First-principles data

With DFT (PBE), we obtain for CoMoRhTi (Pmmm) (pressurized to 7.5 GPa) a DOS within ~0.2 eV of EF of 1.096 states/eV per atom and a mean Fermi speed of 3.839 10⁵ m/s.

Calculations on lithium osmate (R-3c) ((0001)-plane biaxial strain: +0.75%) with DFT (PBE) yield a DOS within ~0.2 eV of EF of 0.541 states/eV per atom, a strain-induced change in total energy of 0.830 meV/atom and a mean biaxial stress (tension positive) of 2.078 GPa.

Calculations on Ga2PSb (P3m1) with LDA (VWN) yield a DOS within ~0.2 eV of EF of 0.057 states/eV per atom.

With DFT (r2SCAN), we obtain for MoRu2Ti (P4/mmm) a DOS within ~0.2 eV of EF of 0.718 states/eV per atom and a mean Fermi speed of 4.519 10⁵ m/s.

Calculations on CuPt-ordered AsIn2Sb ((0001)-plane biaxial strain: -2.4%) with DFT (PBE) (remark: doubtful) yield a DOS within ~0.2 eV of EF of 0.029 states/eV per atom.

With DFT (PBE), we obtain for a 2D slab of AlI2Pd4Ru (+3% equibiaxial in-plane strain) a DOS within ~0.2 eV of EF of 0.965 states/eV per atom, a strain-induced change in total energy of 11.14 meV/atom and a mean normal membrane stress (tension positive) of 2.353 N/m.

Calculations on TiSbI (P3m1) (at 1 GPa) with DFT-LDA yield a DOS within ~0.2 eV of EF of 0.675 states/eV per atom and a mean Fermi speed of 2.817 10⁵ m/s.

With PW91, we obtain for CoAuSn8 (C222) (on the lattice of PdAuSn8) a DOS within ~0.2 eV of EF of 0.457 states/eV per atom.

Experiment gives Au (Fm-3m) a shear modulus of 29 GPa, a Young's modulus of 77 GPa (298 K, commercially pure), a C11 of 187 GPa (single crystal, 298 K) and a C12 of 157 GPa (fcc, single crystal, 298 K). With rVV10, we obtain for fcc gold a DOS within ~0.2 eV of EF of 0.302 states/eV per atom, a mean Fermi speed of 13.05 10⁵ m/s, a G_VRH of 16.28 GPa, a Young's modulus (Voigt–Reuss–Hill average) of 46.90 GPa, an elastic stiffness constant C11 of 143.6 GPa and an elastic stiffness constant C12 of 124.9 GPa.

Calculations on FeNiPdPt (R3m) ((10-10)-plane biaxial strain: -2%) with vdW-DF-cx yield a DOS within ~0.2 eV of EF of 1.005 states/eV per atom, a mean Fermi speed of 3.392 10⁵ m/s, a spin polarization P close to the Fermi level of -42.52 % and a highest spin magnetic moment among all atomic sites of 2.775 Bohr magnetons.

Calculations on Al2As3In2P (R3m) with BLYP yield a DOS within ~0.2 eV of EF of 0.464 states/eV per atom.

With DFT (PBEsol), we obtain for eta-Cu2In (P63/mmc) a DOS within ~0.2 eV of EF of 0.181 states/eV per atom.

Calculations on FeCoNi2 (Pmmm) (-3% biaxial strain in the (001) plane) with DFT (PBEsol) (remark: doubtful) yield a DOS within ~0.2 eV of EF of 0.882 states/eV per atom, a mean Fermi speed of 2.693 10⁵ m/s and a strain-induced change in total energy of 31.34 meV/atom.

Calculations on Li2VSe2 (P-4m2) with WC yield a DOS within ~0.2 eV of EF of 0.435 states/eV per atom, a spin polarization P close to the Fermi level of 98.18 % and a highest spin magnetic moment among all atomic sites of 2.338 Bohr magnetons.

When Fe (Im-3m) is measured, the shear modulus is 82 GPa (polycrystal, electrolytic) and the Young's modulus is 206 GPa (293 K). With SCAN, we obtain for iron (Fm-3m) a DOS within ~0.2 eV of EF of 1.546 states/eV per atom, a mean Fermi speed of 3.827 10⁵ m/s, a G_VRH of 210.3 GPa, a Young's modulus (Voigt–Reuss–Hill average) of 526.1 GPa, an elastic stiffness constant C11 of 502.7 GPa and an elastic stiffness constant C12 of 276.2 GPa.

With DFT-LDA, we obtain for CSiTaW (R3m) (ε_biax = +2% in the (0001) plane, all other strains zero) a DOS within ~0.2 eV of EF of 0.743 states/eV per atom and a mean Fermi speed of 4.014 10⁵ m/s.

With DFT-LDA, we obtain for P2TaV (Pmm2) a DOS within ~0.2 eV of EF of 0.251 states/eV per atom.

Calculations on NbSe3TeW (P3m1) (ε_biax = +2% in the (0001) plane, all other strains zero) with rev-vdW-DF2 yield a DOS within ~0.2 eV of EF of 0.521 states/eV per atom, a strain-induced change in total energy of 9.738 meV/atom and a mean biaxial stress (tension positive) of 3.483 GPa.

Calculations on PdSi2Ti (Pmn2_1) (uniaxial strain ∥ [100]: +1%) with DFT (PBEsol) yield a DOS within ~0.2 eV of EF of 0.439 states/eV per atom.

Calculations on CoCuNb (Imma) ((001)-plane biaxial strain: +0.8%) with DFT (PBEsol) yield a DOS within ~0.2 eV of EF of 1.282 states/eV per atom, a spin polarization P close to the Fermi level of 6.01 %, a highest spin magnetic moment among all atomic sites of 0.254 Bohr magnetons, a strain-induced change in total energy of 1.511 meV/atom and a mean biaxial stress (tension positive) of 2.398 GPa.

Calculations on LiNi3Cu3Ga (Amm2) (on the lattice of LiNi3Cu3Sn) with AM05 yield a DOS within ~0.2 eV of EF of 0.578 states/eV per atom.

With DFT-LDA, we obtain for 211 MAX phase vanadium aluminum carbide a DOS within ~0.2 eV of EF of 0.555 states/eV per atom.

Calculations on C3Ge2Pb5 (P3m1) with DFT (PBEsol) yield a DOS within ~0.2 eV of EF of 0.246 states/eV per atom.

Calculations on MnFe3 (P2/m) (+3.38% shear strain between [001] and [010]) with LDA (VWN) yield a DOS within ~0.2 eV of EF of 1.183 states/eV per atom, a mean Fermi speed of 2.563 10⁵ m/s, a spin polarization P close to the Fermi level of 36.84 % and a highest spin magnetic moment among all atomic sites of 2.063 Bohr magnetons.